RPBE//rev-vdW-DF2 predicts that the reaction 3 WOF4(g) + 3/2 (CH3)2NNH2(g) → W(s) + 2 WF6(g) + 3 CO(g) + 6 H2(g) + 3/2 N2(g) (remark: this method missed its lab check, putting depositions too far uphill) has a ΔEel for the reaction of 5.97 eV, a thermodynamic driving force as ΔG of reaction at 200 °C, each gas at 1 bar of -0.38 eV, a thermodynamic driving force as ΔG of reaction at 300 °C, each gas at 1 bar of -1.40 eV and a thermodynamic driving force as ΔG of reaction at 400 °C, each gas at 1 bar of -2.44 eV.